Simulation summary

Task: estimate the r²SCAN+rVV10 result for the Ru/o-Hf0.5Zr0.5O2/Ru stack in short circuit ((111)-oriented Pca2_1 film, (0001)-oriented metal) (6 cation planes thick, ordered alloy, hcp Ru strained to fit the film, abrupt single-domain model, polarization counted from cubic fluorite, polarized from bottom to top, with one O vacancy just under cation plane 6 from the bottom (by its place in the cubic fluorite), on a site that is fourfold in the bulk, one per 45 Å², neutral cell) (remark: not checked against measurements; the vacancy moved to another sort of site, and these values are for that one).
Answer: vacancy formation energy E_f (O2 reference at 0 K, no correction) 4.16 eV, defect-induced Bader electron gain of the bottom electrode's own atoms -0.01 and number of electrons donated by the defect to the top electrode's own atoms (Bader analysis) 0.88

Task: estimate the LAK on r²SCAN geometries result for an O atom (bonded to 2 In and 2 Zn; 2.70 Å from the defect) at two interstitial H from a split H2 (charge 0; as one H on metal and a hydroxyl; the metals nearest to either H are Zn at 1.6 Å, Zn at 2.4 Å, In at 2.5 Å, Zn at 2.6 Å and In at 2.7 Å) in amorphous indium-zinc oxide (2:1 In:Zn) (remark: such values missed their lab check; a learned potential made the glass).
Answer: NQCC C_Q for ¹⁷O 3.07 MHz

Q: What does LAK with a full core hole on r²SCAN geometries give for an O atom (neighbours In at 2.10 Å (which has 6 O), Zn at 2.11 Å (4 O), In at 2.12 Å (5 O), In at 2.23 Å (6 O)) in amorphous indium gallium zinc oxide with an atomic ratio of In:Ga:Zn = 3:1:1 (defect-free, melt-quenched sample 8, broadened by 1 eV, energy scale aligned to the experimental peak of ZnO) (remark: such values missed their lab check; a learned potential made the glass)?
A: The oxygen K-edge XAS onset (0.25 Mb cross-section threshold) is 531.84 eV, the intensity-weighted mean energy of the O K-edge absorption (528–548 eV) is 538.05 eV, the O K-edge XANES peak energy (peak 1 of 3) is 533.8 eV, the O K-edge XAS peak position (peak 2 of 3) is 537.2 eV and the energy position of peak 3 of 3 in the O K-edge absorption spectrum is 539.0 eV.

Task: estimate the r²SCAN+rVV10 result for a cluster of 6 Nb atoms on α-cristobalite SiO2(101) terminated by 2.4 OSi(CH3)3 and 2.4 OH groups per square nanometer (most stable cluster geometry obtained, surface reaction not included) (remark: this method missed its lab check; may include a change of the surface itself; an atom lies within the surface; rests on an intact structure that is metastable against reacting with the surface).
Answer: energy per metal atom referenced to the bulk phase of the metal 2.70 eV, cohesive energy per atom of the adsorbed cluster, including its bonding to the surface, vs. free atoms (positive = bound) 4.06 eV, energy required to break up into separate 4- and 2-atom clusters on the surface 5.10 eV and energy required to break up into separate 3- and 3-atom clusters on the surface 5.77 eV

Q: What does RPBE on rescaled r²SCAN geometries give for (10-10) cleavage through a layer of substitutional O on N sites in tantalum nitride (TaN) (P-6m2) (WC-type, O at 2.95 atoms/nm² (1 per 4 primitive cells of the plane), neutral cell, cleavage between planes 1.70 Å apart, N outermost on one fracture face and Ta on the other) (remark: not checked against measurements; may be of another magnetic state)?
A: The change in unrelaxed cleavage energy per O atom with respect to the pristine crystal is -2.81 eV, the rigid-block cohesive strength estimated at the separation of maximum traction in r2SCAN is 49.3 GPa and the estimated change in peak cohesive stress (σ_max − σ_max,pure)/σ_max,pure at the r2SCAN peak-traction opening is -10.8 %.

Task: estimate the rev-vdW-DF2//r²SCAN+rVV10 result for EtSH adsorbed on 4H-SiC(000-1), with one H on each top C atom (coverage 1.02 per nm², intact) (remark: not checked against measurements).
Answer: adsorbate binding energy Eb (more negative = stronger binding) -0.30 eV

Q: What does HSE06 give for a pair made of substitutional As and a native C interstitial in cubic diamond (carbon) (charge 0, spin 1/2, about Cs symmetry, nucleus: C with 4 C at 1.50 to 1.56 Å, 2.17 Å from the atom with the most spin, mean of 2 alike) (remark: its atoms moved far from the named sites)?
A: The isotropic HFCC for ¹³C is 43.4 MHz, the ¹³C anisotropic hyperfine parameter b (A∥ = a + 2b) is 3.92 MHz, the net spin within the atom's Voronoi cell is 0.034 electrons, the atomic s spin population ρs (PAW sphere) is 0.006 electrons and the net p-electron spin within the atom's projector augmented-wave sphere is 0.016 electrons.

Q: What does r²SCAN give for a freestanding [100]-oriented nanowire, 0.63 nm in diameter, of Os2Al3 (I4/mmm) (7 atoms/cell, cell formula Al4Os3, competing magnetic solution, m_max = 0.44 μ_B, Σm_i = 0.61 μ_B) (remark: magnetic here, unlike the bulk, perhaps spuriously; functionals differ widely on its moments)?
A: The energy per 7-atom cell relative to the spin state with moments of up to 0.43 μB summing to 0.61 μB is 0.00 eV.

Q: What does r²SCAN-D4/SMD//B3LYP-D4 give for the aqueous cleavage of the Mo-O bond of MoO2(OH)-OMoO2OH (a cluster model of MoO3) by HF2⁻ (1 further explicit water, etchant at 1 mol/L, a path on which the metal first binds the new group) (remark: this method missed its lab check; the metal has fewer neighbors than in many solids, so may react far more easily than its film; the metal may hold too few waters; with so few waters the barrier may be far off; ωB97M-V's barriers on metals are below measured ones; forms with a further bridge, which can be much lower, were left out)?
A: The maximum Gibbs energy rise from the reactants or any minimum to a later transition state at 25 °C is 23.4 kJ mol⁻¹ and the log10 of the Eyring rate constant per bond (s⁻¹) at 25 °C and 1 M etchant is 8.7.

Task: estimate the HSE06 result for the Si_Ga substitutional defect near the Si3N4/Al0.25Ga0.75N interface, polar-face model (3.2 Å from interface 1 on the Al0.25Ga0.75N side, metal-face Al0.25Ga0.75N(0001) in contact with Si3N4) (remark: one site in one model; this method missed its lab check).
Answer: (+1/0) charge transition level above the VBM of Al0.25Ga0.75N 3.69 eV

Q: What does HSE06 give for the near-interface Si_C centre for SiO2 on the polar faces of 4H-SiC, interface model 3 (Si-coordinated site (CN = 4) in 4H-SiC, d = 0.7 Å from interface 1, (0001) Si face in contact with SiO2) (remark: one site in one model; shallow levels aren't counted)?
A: The q(EF = E_VBM), 4H-SiC is 2 e and the equilibrium defect charge with EF aligned to the bottom of the conduction band of 4H-SiC is 0.00 e.

Task: estimate the RPBE ΔSCF on r²SCAN+rVV10 geometries result for a W atom (in C5O5W; bonded to 5 C, and to 2 Ta of the surface) of reacted W(CO)6 (split into C5O5W (on Ta) and CO (on Ta)) on adsorbate-free Ta(110) (surface coverage 0.81 nm⁻²) (remark: its lab check passed, but had no case like this; its calibration, in a metal, may not carry over; other products may be lower; less sure for a transition metal in a compound).
Answer: W 4f7/2 core-level binding energy relative to EF (calibrated against one experimental peak) 31.24 eV

Q: What does r²SCAN-D4/SMD//B3LYP-D4 give for the aqueous cleavage of the Si-C bond of Si(OH)3-CH3 (a cluster model of a low-k organosilicate) by acid hydrolysis with H3O⁺ (1 further explicit water, etchant at 1 mol/L, dissociative path) (remark: this method missed its lab check; no saddle was found, so a constrained structure stands in for it; with so few waters the separated reactants lie too high, so the etchant seems too reactive)?
A: The G(TS3) − ΣG(isolated reactants) for Si–O bond making with H transfer at 25 °C is 145.5 kJ mol⁻¹.

Task: estimate the RPBE//r²SCAN+rVV10 result for the etch step O2(g) → 2 O (each on 1 Ti) (O2 breaking its O-O bond) on bare TiN(100) (1.16 nm² cell) (remark: not checked against measurements).
Answer: activation energy Ea, referenced to the adsorbed state 0.18 eV, transition-state energy relative to the separated reactants -2.23 eV and reverse reaction barrier 3.16 eV

Q: What does ωB97M-V//r²SCAN+rVV10 give for the etch reaction CdF2(s) + 2 H(Me2amd)(g) → Cd(Me2amd)2(g) + 2 HF(g) (Me2amd = N,N'-dimethylacetamidinate) of bulk CdF2 (Fm-3m) (remark: only r2SCAN+rVV10 has a lab check's verdict)?
A: The ΔE_rxn per atom removed (overall reaction) is 3.06 eV.

Task: estimate the RPBE ΔSCF on r²SCAN+rVV10 geometries result for a C atom (bonded to H, 2 C and Hf, and to Ti of the surface) of intact adsorbed HfCp(NMe2)3 on clean C54-TiSi2(001) (surface coverage 0.64 nm⁻²) (remark: not checked against measurements; the thin slab distorts; the surface is metastable, as it has a lower form; partly dissociated, with a bond stretched by over 18%; at best metastable, as a reacted form is lower).
Answer: core-level C 1s binding-energy shift (relative to C bonded to H, 2 C and Hf in gaseous HfCp(NMe2)3, after adding the adsorbate-free surface's work function) -1.81 eV